Calculated properties

Formula; Symmetry; System; Functional; Result
Ta2CSeS; P321; -; optB88-vdW; "calculated density 9.33 g/cm³; energy relative to competing phases 12 meV/atom; electronic density of states at the Fermi level N(E_F) 0.03 per eV per atom"
ordered In0.5Ga0.5P; P-42c; NM calculation; DFT (r2SCAN); "calculated density 4.47 g/cm³; cohesive energy E_c 3.43 eV/atom"
NbNa2Se2; R3m; -; r2SCAN+rVV10; "calculated density 4.22 g/cm³; energy relative to competing phases 220 meV/atom; cohesive energy E_c 3.81 eV/atom; electronic density of states at the Fermi level N(E_F) 0.13 per eV per atom"
SnZnRhMn; I-4m2; -; DFT (r2SCAN); "calculated density 8.93 g/cm³; energy relative to competing phases 138 meV/atom; cohesive energy E_c 3.55 eV/atom; electronic density of states at the Fermi level N(E_F) 0.29 per eV per atom"